{"compound": "a free-standing (111) film of 5 cation layers cut from monoclinic (P21/c) HfO2", "system": "with 1 NH3 taken up on each face per 49 Å² cell", "method": "r2SCAN on r2SCAN+rVV10 geometries", "remark": "not checked against measurements", "surface formation energy (mean of both faces, relative to the crystal and free NH3 at 0 K) [J m-2]": 0.98, "energy measured from the monoclinic (P21/c) bulk and a reservoir of free NH₃ at 0 K [meV per cation]": 298.7, "total-energy change on adsorption per NH₃ added to the pristine slab (negative if stabilizing) [eV]": -1.523}
{"compound": "a free-standing (011) film of 10 cation layers cut from monoclinic (P21/c) ZrO2", "system": "bare", "method": "one-shot HSE06 on r2SCAN+rVV10 orbitals and geometries", "remark": "not checked against measurements", "surface formation energy (mean of both faces) [J m-2]": 1.49, "ΔE_tot w.r.t. the bulk P21/c phase [meV per cation]": 352.1}
{"compound": "freestanding (010)-oriented monoclinic Hf₀.₅Zr₀.₅O₂ (P21/c) thin film with a thickness of 8 cation layers", "system": "Hf and Zr in alternate planes, bare", "method": "LDA on r2SCAN+rVV10 geometries", "remark": "not checked against measurements", "surface formation energy (mean of both faces) [J m-2]": 1.67, "ΔE_tot w.r.t. the bulk P21/c phase [meV per cation]": 344.9, "absolute value of the vacuum-level discontinuity across the film [eV]": 0.03}